Computed values

formula  symmetry  system  method  remark  result
Ce-doped antipolar orthorhombic Pbca Hf₀.₅Zr₀.₅O₂ with 12.5% of the cation sites occupied by Ce  -  ε_xx = ε_yy = 0% referred to the polar phase's (001) plane, this phase's own lowest-energy orientation, one SQS realization, Hf₁₄Zr₁₄Ce₄O₆₄  r2SCAN  not checked against measurements  shortest edge of the pseudocubic cell 5.089 Å; middle edge of the pseudocubic cell 5.105 Å; longest edge of the pseudocubic cell 5.305 Å
amorphous mixed oxide of indium, gallium and zinc in the atomic proportions 2:1:3  -  O atom (neighbours Zn at 1.94 Å (which has 3 O), Zn at 1.97 Å (3 O), Zn at 2.01 Å (4 O), Zn at 2.06 Å (4 O); 3.24 Å from the defect) at an O vacancy (charge 0; the missing O was bonded to 2 In and 2 Zn; nearest metals In at 1.3 Å, Zn at 2.1 Å, In at 2.4 Å, Zn at 3.1 Å and Zn at 3.1 Å), spectrum broadened by 1 eV, photon energies calibrated using the experimental ZnO peak  r2SCAN with a full core hole  not checked against measurements; a learned potential made the glass  peak cross-section of the O K-edge absorption (1st of 4 peaks) 0.87 Mb; peak cross-section of the O K-edge absorption (2nd of 4 peaks) 1.12 Mb; peak cross-section of the O K-edge absorption (3rd of 4 peaks) 0.85 Mb; peak cross-section of the O K-edge absorption (4th of 4 peaks) 0.52 Mb
Si₀.₅Ge₀.₅(100) with OH on each dimer's Si and H on its Ge, alternating sides along the row  -  recoil ejection of H from the surface, single trajectory, H bonded to 1 surface Ge atom and 0.64 Å lower than the highest atom, given 3.315 eV of kinetic energy along the outward normal, 1.22 nm² supercell, T = 0 K  r2SCAN molecular dynamics  -  greatest force pulling the H back 2.58 eV/Å; rise of the H at the greatest force 0.53 Å; angle of its flight from the normal (as the H comes clear) 28 degrees; kinetic energy of its lateral motion (as the H comes clear) 0.05 eV; kinetic energy of the slab (as the H comes clear) 0.02 eV; largest displacement in the slab (as the H comes clear) 0.07 Å
amorphous In-Ga oxide (In:Ga = 2:1)  -  O atom (bonded to 1 In and 2 Ga; 3.98 Å from the defect) at interstitial H (charge +1; as a hydroxyl; nearest metals In at 2.6 Å, Ga at 2.6 Å, In at 2.7 Å, In at 2.8 Å and In at 3.5 Å)  LAK on r2SCAN geometries  such values missed their lab check; a learned potential made the glass  quadrupole coupling C_Q of ¹⁷O 5.79 MHz
amorphous Ga-Zn-O with Ga:Zn = 1:5  -  O atom (neighbours Zn at 1.92 Å (which has 4 O), Zn at 1.92 Å (3 O), Zn at 1.99 Å (4 O), Zn at 2.08 Å (4 O)), defect-free, melt-quenched sample 5, broadened by 1 eV, energy scale aligned to the experimental peak of ZnO  r2SCAN with half a core hole  not checked against measurements; a learned potential made the glass  peak cross-section of the O K-edge absorption (the only peak) 1.37 Mb
clean Si(100)-p(2×2) (buckled dimers) + 10.2 Cl/nm²  -  one impact of a neutral 15 eV Ar atom, 0° incidence (along the normal), aimed 0.1 Å from the top Si atom, passing an Cl 1.0 Å above the top at 1.85 Å and an Si at the top at 0.10 Å, slab temperature 0 K  r2SCAN molecular dynamics  not checked against measurements; one trajectory, not a mean  kinetic energy of the reflected Ar 1.52 eV; share of its energy that the reflected Ar keeps 10.1 %; exit angle of the reflected Ar (from the normal) 20 degrees; scattering angle of the reflected Ar (from its incident direction) 160 degrees; kinetic energy of the SiCl3 ejected from the front 0.59 eV; exit angle of the SiCl3 ejected from the front (from the normal) 12 degrees
the gas-phase protolysis RuCp2 + PH3 → Ru(PH2)Cp + CpH  -  -  transition-state theory with Eckart tunneling on ωB97M-V//ωB97X-D3(BJ)  this method missed its lab check on rates; another path may be far faster  log10 of the reaction probability per collision (100 °C, high-pressure limit) -33.2; log10 of the reaction probability per collision (200 °C, high-pressure limit) -26.8; log10 of the reaction probability per collision (300 °C, high-pressure limit) -22.7; log10 of the reaction probability per collision (400 °C, high-pressure limit) -19.8
amorphous In-Ga-Zn oxide (In:Ga:Zn = 3:2:1)  -  O atom (bonded to 1 In and 2 Ga; 2.85 Å from the defect) at an O vacancy holding one H (charge -1; as H on metal; the missing O was bonded to 1 In and 2 Ga; nearest metals Ga at 1.8 Å, In at 2.4 Å, Ga at 2.8 Å, In at 3.4 Å and Ga at 3.5 Å)  LAK on r2SCAN geometries  such values missed their lab check; a learned potential made the glass; it may ionize in a larger cell; metals trap two of the electrons, and in HSE06 such forms are almost never as stable as charge +1  quadrupole coupling C_Q of ¹⁷O 5.28 MHz
indium gallium zinc oxide  P2/m, monoclinic  vacancy-tungsten pair (v_{Zn}–W_{In}), ordered rows of Ga and Zn, 0 charge state, total spin 1/2, at the In site 6-fold coordinated by O (average 2.19 Å), near-C1 symmetry  HSE06  sensitive to the k-mesh  net spin on all the Ga atoms 0.01 electrons; net spin on all the In atoms 0.04 electrons; net spin on all the O atoms 0.18 electrons; net spin on all the W atoms 0.76 electrons; net spin on all the Zn atoms 0.01 electrons
Ir(MeCp) adsorbed on Ir(100)  -  -  rev-vdW-DF2  -  shortest bond from adsorbate Ir to surface Ir 2.60 Å; longest Ir-C bond length within the adsorbate 2.25 Å; longest C-C bond length within the adsorbate 1.49 Å
amorphous Ga-Zn oxide (Ga:Zn = 2:1)  -  O atom (bonded to 3 Ga at 1.89 to 1.97 Å), defect-free, quenched sample 5  HSE06 on r2SCAN geometries  such values missed their lab check; a learned potential made the glass  quadrupole coupling C_Q of ¹⁷O 6.20 MHz
Ga₂O₃ in the amorphous phase  -  O atom (bonded to 3 Ga; 3.61 Å from the defect) at interstitial H (charge +1; as a hydroxyl; nearest metals Ga at 2.5 Å, Ga at 2.5 Å, Ga at 2.7 Å, Ga at 2.9 Å and Ga at 3.1 Å)  LAK on r2SCAN geometries  such values missed their lab check; a learned potential made the glass  quadrupole coupling C_Q of ¹⁷O 5.98 MHz